Calculated properties

BiTe (P-3m1)
functional: HSE06@PBE
computed energy gap between occupied and unoccupied states: 0.078 eV

Bi5SbSe4Te5 (P3m1), I-for-Se substitution (ISe) (site 3 of 4), 25% I
functional: optB88-vdW
computed energy gap between occupied and unoccupied states: 0.000 eV

Ga7AlN2P6 (R3m), Zn-for-Ga substitution (ZnGa) (site 2 of 7), 4.76% Zn
functional: PBE
computed energy gap between occupied and unoccupied states: 0.000 eV

MoCrS2Se2 (P3m1), neutral Cr vacancy (VCr), 24-atom cell
functional: HSE06
remark: doubtful: the moment doesn't fit the electron count, so bands are partly filled on this k-mesh
computed energy gap between occupied and unoccupied states: 0.000 eV
total spin moment ms of the cell: 4.5 μ_B
maximum spin magnetic moment on a single atom: 2.531 μ_B

InAl2BP4 (P3m1), neutral Al vacancy (site 2 of 2), 32-atom cell
functional: PBE+D3(BJ)
computed energy gap between occupied and unoccupied states: 0.000 eV

TiVAl2O6 (R-3), Ru-for-Ti substitution (Ru_{Ti}), 1 in 4
functional: PBEsol
computed energy gap between occupied and unoccupied states: 0.000 eV

InAlS3 (P63/mmc), Sn-for-In substitution (SnIn), 12.5% Sn
functional: HSE06
computed energy gap between occupied and unoccupied states: 0.000 eV

Co3IrSi4 (R3)
functional: r2SCAN
computed energy gap between occupied and unoccupied states: 0.000 eV

SnGe7Si4 (P3m1), As-for-Si substitution (AsSi) (site 4 of 4), 1 in 12
functional: PBE
computed energy gap between occupied and unoccupied states: 0.000 eV

FePTe3, neutral antisite P on the Te sublattice (PTe) in a sheet, 30-atom cell
functional: PBE
computed energy gap between occupied and unoccupied states: 0.000 eV

MgCdZn2O4 (P3m1), neutral O vacancy (VO) (site 7 of 8), 48-atom cell
functional: PBE
computed energy gap between occupied and unoccupied states: 0.131 eV
computed largest energy gap near the Fermi level: 0.331 eV

SnSSe (Cm), Sb substituting for Se (site 1 of 3), 1 in 9
functional: HSE06
remark: doubtful: the step to a band edge, which was taken from another method's bands, may not hold here
computed energy gap between occupied and unoccupied states: 0.000 eV